Simulation summary

When ordered Zr$_{0.5}$Hf$_{0.5}$O$_2$ in P$\bar{4}$m2 (under biaxial strain of +1% in the (001) plane) is calculated with PET-OMat-S (machine-learned potential), the lowest optical phonon frequency at Γ (imaginary shown as negative) is 50.16 cm-1.

When hexagonal GaN (under biaxial strain of +3.6% in the (0001) plane) is calculated with DFT-PBEsol, the lowest optical phonon frequency at Γ (imaginary shown as negative) is 136.4 cm-1.

We ran DFT-PBE on Ti$_3$CN$_2$ in P$\bar{3}$m1 and found that its lowest optical phonon frequency at Γ (imaginary shown as negative) is 167.4 cm-1.

When LiCaAgAl in F$\bar{4}$3m is calculated with DFT-PBEsol, the lowest optical phonon frequency at Γ (imaginary shown as negative) is 111.8 cm-1.

We ran PET-OMAD-S (machine-learned potential) on KYNiO3 in Imm2 and found that its lowest optical phonon frequency at Γ (imaginary shown as negative) is -88.87 cm-1.

We ran DFT-PBE on hexagonal close-packed Zn (-1% strain applied along the [0001] axis) and found that its lowest optical phonon frequency at Γ (imaginary shown as negative) is 69.49 cm-1.

We ran DFT-PBE on Zr$_4$CAs$_4$ in I4/mmm and found that its lowest optical phonon frequency at Γ (imaginary shown as negative) is -45.63 cm-1.

When antifluorite Mg$_2$Sn is calculated with TPSS, the lowest optical phonon frequency at Γ (imaginary shown as negative) is 187.4 cm-1.

We ran DFT-PBE on AlN in P6$_3$/mmc and found that its lowest optical phonon frequency at Γ (imaginary shown as negative) is 183.1 cm-1, its average high-frequency dielectric constant is 5.325, its directionally averaged long-wavelength refractive index is 2.308 and its signed birefringence (n$_ε$ − n$_ω$) is 0.041. As measured, AlN (P63mc) has an electronic permittivity of 4.6. As measured, AlN (phase not stated) has a refractive index of 2.2 (single crystal, approximate, nearly constant over 400-600 nm).

We ran DFT (LDA) on SiI$_3$ in C2/m and found that its lowest optical phonon frequency at Γ (imaginary shown as negative) is 21.27 cm-1.

We ran MACE-MPA-0 (machine-learned potential) on ordered In$_{0.5}$Sc$_{0.5}$As$_2$N$_3$ in P3m1 and found that its lowest optical phonon frequency at Γ (imaginary shown as negative) is -237.5 cm-1.

We ran DFT (LDA) on t-ZrO$_2$ and found that its lowest optical phonon frequency at Γ (imaginary shown as negative) is 144.9 cm-1, its average high-frequency dielectric constant is 5.612, its directionally averaged long-wavelength refractive index is 2.369 and its signed birefringence (n$_ε$ − n$_ω$) is -0.108. When it is measured, the electronic permittivity is 4.9 (tetragonal, average over directions). When ZrO2 (baddeleyite, P21/c) is measured, the size of the birefringence is 0.07 (single crystal, at 589 nm). When ZrO2 (tetragonal, P42/nmc) is measured, the refractive index is 2.05 (film, visible region, approximate).

When NbWCN in Pmm2 is calculated with DFT-r2SCAN, the lowest optical phonon frequency at Γ (imaginary shown as negative) is 204.1 cm-1.

When Pd$_3$NiGeSi$_3$ in Pm is calculated with SevenNet-l3i5 (machine-learned potential), the lowest optical phonon frequency at Γ (imaginary shown as negative) is 68.98 cm-1.

We ran DFT-PBE on zinc-blende BP in F-43m (+3% uniaxial strain along [111]) and found that its lowest optical phonon frequency at Γ (imaginary shown as negative) is 753.8 cm-1.

We ran PET-OMat-S (machine-learned potential) on ScNbPb$_4$ in I422 and found that its lowest optical phonon frequency at Γ (imaginary shown as negative) is 50.93 cm-1.

When RbLaSi2O6 in P4/mmm is calculated with MACE-MPA-0 (machine-learned potential), the lowest optical phonon frequency at Γ (imaginary shown as negative) is 139.9 cm-1.

When VW3CN3 in P3m1 is calculated with PET-MAD-S 1.6 (machine-learned potential), the lowest optical phonon frequency at Γ (imaginary shown as negative) is 76.07 cm-1.

We ran PET-OMAD-S (machine-learned potential) on a 2D sheet of GeS (uniaxial strain of +2.4% in the sheet plane, transverse to the shortest primitive vector) and found that its lowest optical phonon frequency at Γ (imaginary shown as negative) is 91.43 cm-1.

When Ca2HfRuO6 in C2/m, no. 12 is calculated with SevenNet-l3i5 (machine-learned potential), the lowest optical phonon frequency at Γ (imaginary shown as negative) is 100.5 cm-1.

When Pd4Ga3Si in R3 is calculated with PET-MAD-S 1.6 (machine-learned potential), the lowest optical phonon frequency at Γ (imaginary shown as negative) is 94.15 cm-1.

We ran PET-OMat-S (machine-learned potential) on CsPbBr$_2$I in P4/mmm (under biaxial strain of -0.8% in the (100) plane) and found that its lowest optical phonon frequency at Γ (imaginary shown as negative) is -25.71 cm-1.

When CaPb$_2$TeO$_6$ in Fm$\bar{3}$m is calculated with DFT-PBE, the lowest optical phonon frequency at Γ (imaginary shown as negative) is -166.5 cm-1.

When a 2D sheet of TaSe$_2$ (with the lattice vectors of TaS$_2$) is calculated with PET-OMat-S (machine-learned potential), the lowest optical phonon frequency at Γ (imaginary shown as negative) is 141.6 cm-1.

When Nb2AsP in P-6m2 is calculated with MACE-MPA-0 (machine-learned potential), the lowest optical phonon frequency at Γ (imaginary shown as negative) is 151.6 cm-1.

We ran CHGNet 0.3.0 (machine-learned potential) on ZnSeO$_4$ in P2/c and found that its lowest optical phonon frequency at Γ (imaginary shown as negative) is 89.87 cm-1.

When Li2SbNbO6 in R-3 (+1.5% uniaxial strain along [0001], other dimensions held) is calculated with MACE-MPA-0 (machine-learned potential), the lowest optical phonon frequency at Γ (imaginary shown as negative) is 144.7 cm-1.

We ran MACE-MPA-0 (machine-learned potential) on ordered Ba$_{0.5}$Ca$_{0.5}$CuSe$_2$ in P4/mmm and found that its lowest optical phonon frequency at Γ (imaginary shown as negative) is 28.74 cm-1.

When chalcopyrite CdSnAs$_2$ in I$\bar{4}$2d is calculated with DFT-r2SCAN, the lowest optical phonon frequency at Γ (imaginary shown as negative) is 44.60 cm-1.

When AgInAsCl in I212121 is calculated with DFT-PBEsol, the lowest optical phonon frequency at Γ (imaginary shown as negative) is 10.95 cm-1.

We ran PET-OMat-S (machine-learned potential) on ordered Na$_{0.5}$Li$_{0.5}$Cl in P4/mmm and found that its lowest optical phonon frequency at Γ (imaginary shown as negative) is -71.40 cm-1.

When Ti4NbN5 in R-3m is calculated with DFT-PBEsol, the lowest optical phonon frequency at Γ (imaginary shown as negative) is 132.5 cm-1.